Calculated properties

formula  space group  functional  volume [Å^3/atom]
UNiRuPt  Pmmm  r²SCAN  15.5
LaNiCuGa2  P4/nmm  r²SCAN  17.9
Na3Sc3NpSe8  R-3m  r2SCAN+rVV10  24.6
Sr2Mg4Sn3Bi  P-4m2  r²SCAN  28.8